{"formula": "1L-PtSe2/Ag (110) interface", "xc": "r²SCAN+rVV10", "work of adhesion W_adh for rigid separation [J/m^2]": 0.900, "sheet-to-surface distance [Å]": 2.40, "contact work function [eV]": 4.17, "vacuum-level shift ΔE_vac upon sheet adsorption [eV]": 0.582}
{"formula": "1L-WSe2/TiN (100) interface", "xc": "r²SCAN+rVV10", "work of adhesion W_adh for rigid separation [J/m^2]": 0.749, "sheet-to-surface distance [Å]": 2.94, "contact work function [eV]": 2.81, "vacuum-level shift ΔE_vac upon sheet adsorption [eV]": 0.891}
{"formula": "1L-GaS/TiN (100) interface", "xc": "r²SCAN+rVV10", "work of adhesion W_adh for rigid separation [J/m^2]": 0.719, "sheet-to-surface distance [Å]": 2.76, "contact work function [eV]": 2.87, "vacuum-level shift ΔE_vac upon sheet adsorption [eV]": 0.965}
{"formula": "1L-α-In2Se3 (tetrahedral In down)/Re (10-10) interface", "xc": "r²SCAN+rVV10", "remark": "the sheet didn't stay whole", "work of adhesion W_adh for rigid separation [J/m^2]": 4.60, "sheet-to-surface distance [Å]": 1.80, "contact work function [eV]": 4.82, "vacuum-level shift ΔE_vac upon sheet adsorption [eV]": 0.293}